DFT results

formula  theory  remark  result
AlBrI$_{3}$(ads) → AlI$_{3}$(ads) + Br(ads) on Al-terminated Al$_{3}$Ta(110)  RPBE//rev-vdW-DF2  a bond is so stretched that an adsorbate may be little more than its pieces  activation energy (E$_{a}$) relative to the adsorbed reactant state 0.03 eV
surface reaction CH$_{2}$CHCCH_ads → CH$_{2}$CHCC_ads + H_ads on single-crystal Cu(111)  optB88-vdW//rev-vdW-DF2  the same calculation in rev-vdW-DF2 missed its lab check  activation energy (E$_{a}$) relative to the adsorbed reactant state 1.50 eV; apparent activation barrier, referenced to the gas-phase reactant 0.17 eV
CNC(CH₃)(O)NC* fragmentation step giving CH₃C(O)NC* + CN* on an Ni(111) slab  RPBE//rev-vdW-DF2  -  activation energy (E$_{a}$) relative to the adsorbed reactant state 0.00 eV
the reaction Sc(cyclo[C(CH2)CHCHCHCH])* → Sc* + cyclo[C(CH2)CHCHCHCH]* on Al/Sc-terminated Al3Sc(111)  optB88-vdW//rev-vdW-DF2  the same calculation in rev-vdW-DF2 missed its lab check; a much lower path may exist; DFT didn't follow the whole path  activation energy (E$_{a}$) relative to the adsorbed reactant state 1.94 eV